DFT results

[r²SCAN] triclinic Y4Pt4GaSn5 [P1]: electronic DOS in a window of about ±0.4 eV centered on the Fermi energy = 0.421 states/eV per atom, mixing enthalpy with respect to C2/m Y2Pt2Ga3 and C2/m Y2Pt2Sn3 = -3.405 meV/atom
[r²SCAN] LaNiGa3 [I4mm], Sn substituting for Ga (6-fold site), 1 in 15: electronic DOS in a window of about ±0.4 eV centered on the Fermi energy = 0.436 states/eV per atom